DFT results

## clean molybdenum (110) surface, reaction MoO2Cl2 → MoO2Cl* + Cl* at a full inhibitor layer of methoxytrimethylsilane (bound by SiMe3(OMe) → SiC4H11O* + ½ H2; 2.6 per nm²), supercell area of 1.54 nm²
r2SCAN+rVV10 results
remark: an unconfirmed saddle
Bader charge of the reacting Cl atom at the transition state: -0.66 e

## Au(111) with 0.9 Cl per nm² on its terrace, etch step *Au + *Cl → AuCl(g) (the Au is an adatom, and takes Cl from the terrace), 1.16 nm² cell
r2SCAN+rVV10 results
Bader charge of the reacting Cl atom at the transition state: -0.46 e

## NiAl(110) at a terrace Cl density of 1.1 per nm², etch step *NiCl + *Cl → NiCl2(g) (the Ni is an adatom, and takes Cl from the terrace), cell area 0.92 nm²
r2SCAN+rVV10 results
remark: the saddle may be that of another motion
Bader charge of the reacting Cl atom at the transition state: -0.79 e

## Ru(0001) whose terrace holds 6.0 Cl atoms per nm², etch step *RuCl2 + *Cl → RuCl3(g) (the Ru is an adatom, and takes Cl from the terrace), cell area 1.01 nm²
r2SCAN+rVV10 results
Bader charge of the reacting Cl atom at the transition state: -0.47 e